Computed values

Crystal	Space group	Theory	Energy relative to the P$\bar{3}$m1 ordering with 20% unlike pairs [meV per atom]
W2SSe3	P-6m2	GFN1-xTB (tight binding)	-8.787